## ReMo3Se8 (P-6m2)
HSE06+D3(BJ) results
elastic constant C33: 90.30 GPa
elastic constant C44: 35.03 GPa
polycrystalline Poisson's ratio ν (Hill average): 0.183